4H-SiC, aluminum–chlorine defect pair (Al_Si–Cl_C), 4H polytype, charge +1, spin 1/2, on the hexagonal site of C and the hexagonal site of Si, about Cs symmetry, nucleus: C with 4 Si at 1.86 to 1.90 Å, 4.37 Å from the atom with the most spin, mean of 2 alike | DD-PBE0 on HSE06 geometries | isotropic ¹³C hyperfine coupling constant: 23.7 MHz | b(¹³C) (where A∥ = a + 2b): 1.05 MHz | spin density integrated over the atom's Voronoi cell: 0.013 electrons
C (Fd-3m), substitutional palladium (Pd_C), charge +1, spin 1/2, about C3v symmetry, nucleus: C with 4 C at 1.52 to 1.54 Å, 3.64 Å from the atom with the most spin, mean of 3 alike | PBEsol on HSE06 geometries | isotropic ¹³C hyperfine coupling constant: 8.50 MHz | b(¹³C) (where A∥ = a + 2b): 1.41 MHz | spin density integrated over the atom's Voronoi cell: 0.010 electrons